DFT results

* dried amorphous SiO2 surface with strained, exposed Si and a free OH density of 1.4 nm⁻², O atom (bonded to P, and to Si of the surface) of intact adsorbed BuPO3H2, coverage 0.69 per nm²: PBEsol ΔSCF on r2SCAN+rVV10 geometries (remark: its lab check passed, but had no case like this; one small patch, and a learned potential made the glass; the surface is metastable, as it has a lower form; at best metastable, as a reacted form is lower) O 1s XPS binding energy referred to the vacuum level of the surface before adsorption and calibrated to a single measured peak 539.05 eV, ΔBE(O 1s) vs. the substrate peak 0.87 eV